First-principles data

At the HSE06 on r²SCAN geometries level, a Zn atom (bonded to 4 O; 2.83 Å from the defect) at interstitial H (charge +1; as a hydroxyl; nearest metals In at 2.5 Å, Zn at 2.6 Å, Zn at 2.8 Å, Ga at 2.9 Å and Zn at 3.2 Å) in InGaZnO₄ in a low-density amorphous state at 5.53 g/cm³ (remark: such values missed their lab check; a learned potential made the glass) shows a C_Q (e²qQ/h) of ⁶⁷Zn of -20.5 MHz.